Simulation summary

With ωB97X-D3(BJ), we obtain for gaseous AsH(iPr)⁺ (singlet, rearranged, cation of: hydrido(isopropyl)arsenic) a distance between the closest pair of arsenic and hydrogen atoms of 1.517 angstrom and a distance between the closest pair of arsenic and carbon atoms of 1.934 angstrom.
Calculations on gaseous AsH2(NH2) with PBE0-D3(BJ) yield a min. d(As-H) (central atom–ligand) of 1.520 angstrom, a r_max(As–H), central atom to ligand of 1.533 angstrom, an As-N bond length (central atom to ligand) of 1.856 angstrom, an IAO atomic charge at the As center of 0.37 e and a net atomic charge of the central arsenic atom by Bader partitioning of 1.06 e.
Calculations on gaseous AsH2(NEtMe) with PBE0-D3(BJ) yield a min. d(As-H) (central atom–ligand) of 1.521 angstrom, a r_max(As–H), central atom to ligand of 1.540 angstrom, an As-N bond length (central atom to ligand) of 1.846 angstrom, an IAO atomic charge at the As center of 0.35 e and a net atomic charge of the central arsenic atom by Bader partitioning of 1.05 e.